With B3LYP-D4/C-PCM, we obtain for the first transition state in the aqueous cleavage of the W-O bond of WO2(OH)-OWO2OH (a cluster model of WO3) by HF2⁻ (6 further explicit waters, etchant at 1 mol/L, a path on which the metal first binds the new group; at this point: W-F forms and H transfer) a W-O distance (bond to the leaving group) of 1.880 Å, a magnitude of the imaginary frequency of 52 cm-1, a W-F distance (forming bond) of 3.000 Å and an angle between the forming bond and the bond to the leaving group of 70 degrees.
With ωB97X-D3(BJ), we obtain for the gas-phase protolysis WCl6 + CH3CH2OH → W(CH3CH2O)Cl5 + HCl a W-O distance (new bond in the first product) of 1.80 Å, a W-O Mayer bond order (new bond in the first product) of 1.33, a Hirshfeld charge on the W in the first product of 0.62 e, a H-Cl distance (new bond in the second product) of 1.28 Å and a H-Cl Mayer bond order (new bond in the second product) of 0.99.
With B3LYP-D4/C-PCM, we obtain for W-O acid hydrolysis TS with H$_3$O⁺ in water, WO$_2$(OH)-OWO$_2$OH cluster model of WO$_3$ (2 further explicit waters, etchant at 1 mol/L, hydrolysis; at this point: W-O breaks) a W-O distance (bond to the leaving group) of 3.004 Å and a magnitude of the imaginary frequency of 46 cm-1.